Simulation summary

## MgCe2Ni2 intermetallic [P4/mbm, tetragonal], (100) slab, film thickness 3.7 Å
PBEsol+SOC results
density of electronic states g(E) within roughly 0.2 eV on either side of the Fermi level: 3.296 states/eV per atom
max. atomic spin moment ms: 0.863 Bohr magnetons
highest atom-resolved orbital moment mL in absolute value: 0.754 Bohr magnetons

## hafnium platinum silicide (HfPtSi) [Pnma, orthorhombic], Nb at the Hf position, substituted fraction x = 1/8
optB88-vdW results
remark: doubtful: it includes the strain energy of another functional's geometry
substitution energy E_sub: 0.91 eV

## Y2LuScO6 [P21/c], (010) surface, 8.2 Å film
HSE06 results
nearest-neighbor distance averaged over all atoms: 2.123 Å
vertical distance between the film's topmost and bottommost nuclei: 7.134 Å
minimum interatomic distance: 1.983 Å

## cesium chromium iodide (CsCrI3) [Pbcn, orthorhombic], Cl at the I position (site 1 of 2), substituted fraction x = 1/24
PET-OMat-S (machine-learned potential) results
remark: doubtful: a reported test of magnetic order or of stability may not show what is said of it
substitution energy E_sub: -1.05 eV

## barium tungsten oxide (BaWO4) [P2_1/m, monoclinic], (001) slab, film thickness 7.3 Å
SOGGA results
remark: doubtful: the result may owe much to the strain of another method's geometry
conduction band minimum below the vacuum level: 3.20 eV

## AlScO3 perovskite [Pnma, orthorhombic], P at the Al position, substituted fraction x = 1/8
r2SCAN+rVV10 results
substitution energy E_sub: 7.58 eV

## In5GaP2Sb4 [Pmm2], Mg substituting for In (site 4 of 5), 1 in 10
LDA results
remark: doubtful: it includes the strain energy of another functional's geometry
substitution energy E_sub: 0.00 eV

## MoRu3 [P63/mmc]
r2SCAN results
density of electronic states g(E) within roughly 0.4 eV on either side of the Fermi level: 0.948 states/eV per atom
Hill shear modulus: 172.8 GPa
VRH Young's modulus: 439.3 GPa
elastic stiffness constant C11: 532.6 GPa
elastic stiffness constant C12: 215.2 GPa
elastic stiffness constant C13: 193.9 GPa

## InSb [Cmcm]
AM05 results
density of electronic states g(E) within roughly 0.4 eV on either side of the Fermi level: 0.416 states/eV per atom

## MgScCu2 intermetallic [Fm-3m, cubic]
PET-OMat-S (machine-learned potential) results
mean atomic volume: 16.3 Å^3/atom

## Ag10FeCu5 intermetallic [I4mm, tetragonal], widely separated impurity pair
PBEsol results
remark: doubtful
energy change ΔE on forming the pair from isolated defects: 0.268 eV

## lanthanum nickel antimonide (LaNiSb) [P6_3/mmc, hexagonal]
PBEsol results
mean atomic volume: 22.9 Å^3/atom

## cesium lead arsenide (CsPbAs) [R3m, rhombohedral]
PBEsol results
remark: doubtful: it relaxed to a cell whose proportions differ from the given one's by over 8%
effective mass of electrons: 0.44 m_0

## VWGe4 [P4/mmm]
SevenNet-l3i5 (machine-learned potential) results
elastic stiffness constant C44: 71.66 GPa
isotropic Poisson ratio (VRH): 0.320
polycrystalline longitudinal sound velocity: 4.697 km/s
polycrystalline shear wave velocity: 2.418 km/s
Debye temperature ΘD from the average sound velocity: 326.2 K

## Ge2SbS3 [P-1], Se substituting for Sb, 1 in 6
LDA results
density of electronic states g(E) within roughly 0.4 eV on either side of the Fermi level: 0.191 states/eV per atom

## Ta2BP [P6_3/mmc, hexagonal], (11-20) slab, film thickness 8.3 Å
vdW-DF2 results
density of electronic states g(E) within roughly 0.2 eV on either side of the Fermi level: 0.585 states/eV per atom

## SnSi4C3Ge2 [Imm2, orthorhombic]
rev-vdW-DF2 results
mean atomic volume: 16.2 Å^3/atom

## WMnRu2 [Fm-3m], Mo substituting for W, 1 in 8
PBEsol+DMFT results
long-time d-shell moment in the paramagnet (maximum over sites): 3.734 Bohr magnetons
largest instantaneous d-shell magnetic moment: 3.871 Bohr magnetons

## zirconium aluminum oxide (Zr3AlO) [Cmcm, orthorhombic]
HSE12s results
mean atomic volume: 17.0 Å^3/atom

## BaIrPdIn2 intermetallic [P4/nmm, tetragonal]
r2SCAN results
density of electronic states g(E) within roughly 0.4 eV on either side of the Fermi level: 0.525 states/eV per atom

## magnesium cobalt germanide (MgCo4Ge6) [I-42m, tetragonal], (001) slab, film thickness 8.6 Å
LDA results
remark: doubtful: it includes the strain energy of another functional's geometry
E_surf: 1.72 J/m^2

## Cu4Al3 intermetallic [R3m, rhombohedral]
PET-OMat-S (machine-learned potential) results
lowest q = 0 optical phonon frequency ν_opt (minus sign if imaginary): 60.12 cm-1

## strontium iron niobium oxide (Sr2FeNbO6) [P2_1/c, monoclinic]
HSE12 results
remark: not the ground state
calculated maximum gap around the Fermi energy: 3.503 eV
calculated highest occupied to lowest unoccupied eigenvalue gap: 3.503 eV
max. atomic spin moment ms: 4.241 Bohr magnetons
experiment: Sr2FeNbO6 (cubic double perovskite, Fm-3m): band gap = 2.06 eV

## SrCaNiZn [R3m], neutral Zn vacancy, 28-atom cell
vdW-DF2 results
density of electronic states g(E) within roughly 0.4 eV on either side of the Fermi level: 0.677 states/eV per atom